## Co₃Ni₂Cu₃ (space group R3m, #160), iron on the cobalt site (Fe_Co) (next to 9 Co and 3 Ni), 16.7% Fe
r²SCAN results
unit-cell edge length a: 2.480 Å
c-axis length: 49.72 Å
average distance from the dopant site to its 12 nearest neighbors: 2.503 Å
ΔV_atom/V_atom: 0.848 %

## LaYGa₂O₆ (space group R32, #155)
SCAN+rVV10 results
remark: doubtful: the cell and its end members may not have kept one structure
mixing energy relative to LaGaO₃ and YGaO₃ in the R3̄c structure: 11.74 meV per atom

## Rh₄Co (space group I4/m, #87)
PBEsol+DMFT results
maximum dynamically screened moment of a d shell in the paramagnetic state: 1.016 Bohr magnetons
largest instantaneous d-shell magnetic moment: 1.763 Bohr magnetons
effective mass enhancement: 1.736

## MgHgS₂ (space group R3̄m, #166)
r2SCAN+rVV10 results
calculated widest DOS gap near the Fermi level EF: 1.850 eV
calculated HOMO-LUMO energy gap ΔEHL: 1.850 eV

## Ti₅MoMn₆ (space group Immm, #71), (001) surface, 12.5 Å film
r²SCAN results
remark: doubtful
average DOS within approximately ±0.2 eV of the Fermi level: 0.734 states/eV per atom
spin polarization ratio near the Fermi energy: -54.94 %
highest spin moment of any atom: 3.215 Bohr magnetons

## Y₃Se₂ (space group P3̄m1, #164), tellurium on the selenium site (Te_Se), 1 in 14
r²SCAN results
average DOS within approximately ±0.4 eV of the Fermi level: 0.672 states/eV per atom

## AuAsTe (space group Cm), (010) surface, 6.0 Å film
HSE results
CBM depth below vacuum: 4.88 eV

## Hf₃AlN (space group Cmcm, #63)
AM05 results
average DOS within approximately ±0.4 eV of the Fermi level: 0.517 states/eV per atom

## Zr3Au2Al (space group Fd-3m), Mo substituting for Zr, 1 in 12
r2SCAN+D3(BJ)-ATM results
energy of substitution: 1.34 eV

## LaRh₂NiGa₄ (space group R3̄m, #166)
r²SCAN results
unit-cell edge length a: 4.198 Å
c-axis length: 26.66 Å
crystallographic density Dx: 8.354 g/cm³
average nearest-neighbour interatomic distance: 2.582 Å
separation of the closest pair of atoms: 2.484 Å

## CaCr₂HfO₆ (space group R3, #146), manganese on the chromium site (Mn_Cr) (site 1 of 2), 1 in 8
HSE results
remark: doubtful: it includes the strain energy of another functional's geometry
energy of substitution: 1.46 eV

## Cd₅S₄Se (space group I4̄, #82), (100) surface, 13.9 Å film
r²SCAN results
surface energy γ: 0.79 J/m²